Simulation summary

compound & symmetry & system & functional & remark & net p spin on the atom (in its PAW sphere) [electrons] \\
\hline
monoclinic HfO$_2$ & P2$_1$/c, No. 14 & $\mathrm{H_{i}}$-$\mathrm{H_{i}}$ pair, charge -1, spin 1/2, about Ci symmetry, nucleus: O with 4 Hf at 2.10 to 2.26 Å and 1 H at 2.37 Å, 2.37 Å from the atom with the most spin, mean of 2 alike & HSE06 & this charge is never the stable one & 0.013 \\
α-Al2O3 & R-3c & Ge on Al's site, charge 0, spin 1/2, about C3 symmetry, nucleus: O with 4 Al at 1.84 to 1.99 Å, 4.18 Å from the atom with the most spin, mean of 3 alike & HSE06 & this charge is never the stable one & 0.003 \\
alpha-quartz SiO$_2$ & - & $\mathrm{B_{Si}}$-$\mathrm{C_{O}}$ pair, charge -1, spin 1, about C1 symmetry, nucleus: O with 1 B at 1.47 Å and 1 Si at 1.58 Å, 2.48 Å from the atom with the most spin & HSE06 & - & 0.036 \\
2H-AlN & - & $\mathrm{V_{N}}$ center, charge +2, spin 1/2, about C3v symmetry, nucleus: N with 4 Al at 1.83 to 1.92 Å, 1.83 Å from the atom with the most spin, mean of 6 alike & HSE06 & - & 0.012 \\
InGaZnO$_4$ & P2/m, No. 10 & $\mathrm{N_{O}}$-$\mathrm{Sn_{Ga}}$ pair, Ga and Zn ordered in rows, charge +1, spin 1/2, on the O site with 2 Ga and 2 Zn at a mean 2.03 Å, about C1 symmetry, nucleus: O with 2 Ga at 1.88 to 2.23 Å and 2 Zn at 1.95 to 1.99 Å, 2.72 Å from the atom with the most spin & HSE06 & - & 0.041 \\